Calculated properties

* trigonal GaIn2Ni2 [P-3m1, trigonal]: r2SCAN meta-GGA shear modulus μ 60 GPa, E 154 GPa
* orthorhombic Ga9Pt2Y3 [Immm, orthorhombic]: r2SCAN meta-GGA shear modulus μ 60 GPa, E 150 GPa
* hexagonal RuTe2Tm6 [P-62m, hexagonal]: r2SCAN meta-GGA shear modulus μ 25 GPa, E 67 GPa
* tetragonal CuLi7O16Si4Sr4 [P-4, tetragonal]: r2SCAN meta-GGA shear modulus μ 51 GPa, E 131 GPa